Simulation summary

When a C–H defect pair (C(O)–H(i)) in HfO2 (space group Pca21, orthorhombic) (charge -1, at a 4-fold site of O, C1 symmetry, local vibrational mode: the 3rd highest of 3) is calculated with r²SCAN (remark: may lie within the host's longitudinal optical band), the mode kinetic energy fraction on the defect C is 0.52, the mode kinetic energy fraction on the defect H is 0.22, the fractional contribution to the kinetic energy of the mode from one oxygen atom located 2.65 Å from the defect carbon is 0.04 and the fractional contribution to the kinetic energy of the mode from one oxygen atom located 2.60 Å from the defect carbon is 0.02.
When C on Si's site next to interstitial H in diamond cubic Si (space group Fd-3m) (charge +1, C3v symmetry, local vibrational mode: the highest of 4, mainly a stretch of C-H) is calculated with r²SCAN, the mode kinetic energy fraction on the defect H is 0.92, the mode kinetic energy fraction on the defect C is 0.08 and the angle of the mode eigenvector to a ⟨111⟩ axis at the defect's hydrogen atom is 0 degrees.
When a vacancy of C next to interstitial H in 4H-SiC (space group P63mc) (4H polytype, charge +3, C1 but nearly Cs symmetry, local vibrational mode: the only one) is calculated with r²SCAN (remark: may lie within the host's longitudinal optical band), the mode kinetic energy fraction on the defect H is 0.65 and the angle between the c axis and the displacement of the defect H atom is 54 degrees.
We ran r²SCAN on a C–C defect pair (C(N)–C(Si)) in beta-N4Si3 (charge +2, C1 but nearly Cs symmetry, local vibrational mode: the 3rd highest of 3, shared by the defect's C and C, in a phonon gap) (remark: may lie within the host's longitudinal optical band) and found that its modal KE fraction on the defect C with the smaller d_min(C–N) is 0.54, its mode kinetic energy fraction on the defect C with the longer nearest-neighbor C–N distance is 0.14, its fractional contribution to the kinetic energy of the mode from one nitrogen atom located 1.45 Å from the defect carbon is 0.07, its KE(N)/KE(mode) for N at 1.37 Å from defect C (higher ratio of 2 such atoms) is 0.07, its KE(N)/KE(mode) for N at 1.37 Å from defect C (lower ratio of 2 such atoms) is 0.06 and its inclination to the crystallographic c axis of the motion of whichever defect C is nearer to its closest N is 90 degrees.
We ran r²SCAN on a B–N defect pair (B(Si)–N(O)) in α-quartz O2Si (space group P3221, trigonal) (charge +1, C1 symmetry, local vibrational mode: the highest of 3) and found that its mode kinetic energy fraction on the defect B is 0.64, its KE(O)/KE(mode) for O at 1.33 Å from defect B (higher ratio of 2 such atoms) is 0.17, its KE(O)/KE(mode) for O at 1.33 Å from defect B (lower ratio of 2 such atoms) is 0.16 and its angle between the c axis and the displacement of the defect B atom is 78 degrees.
When Ge on Y's site next to N on O's site in cubic Y2O3 (space group Ia-3) (charge +4, C1 symmetry, local vibrational mode: the 4th highest of 4 found about its light atoms) is calculated with r²SCAN (remark: may lie within the host's longitudinal optical band), the mode kinetic energy fraction on the defect N is 0.69, the fractional contribution to the kinetic energy of the mode from one oxygen atom located 1.48 Å from the defect nitrogen is 0.10, the squared amplitude of the normalized mass-weighted eigenvector on a Ge atom 1.89 Å from the defect N is 0.07, the fractional contribution to the kinetic energy of the mode from one oxygen atom located 1.45 Å from the defect nitrogen is 0.03 and the angle of the mode eigenvector to a ⟨110⟩ axis at the defect's nitrogen atom is 12 degrees.
We ran r²SCAN on a P–H defect pair (P(N)–H(i)) in GaN (charge +1, Cs symmetry, local vibrational mode: the 2nd highest of 6 found about its light atoms, a bend or wag of H across its bond to N) (remark: the structure may be metastable in r2SCAN) and found that its mode kinetic energy fraction on the defect H is 0.94, its fractional contribution to the kinetic energy of the mode from one nitrogen atom located 1.02 Å from the defect hydrogen is 0.05 and its angle between the c axis and the displacement of the defect H atom is 71 degrees.
When a C–Mo defect pair (C(O)–Mo(In)) in c-In2O3 (charge +1, C1 symmetry, local vibrational mode: the only one, mainly a stretch of Mo-C) is calculated with r²SCAN, the mode kinetic energy fraction on the defect C is 0.89, the squared amplitude of the normalized mass-weighted eigenvector on a Mo atom 1.78 Å from the defect C is 0.07 and the angle of the mode eigenvector to a ⟨111⟩ axis at the defect's carbon atom is 15 degrees.